Simulation summary

With DFT-HSE06, we obtain for Au$_2$NbZr$_5$ (P-4m2) a theoretical energy gap of 0.0 eV.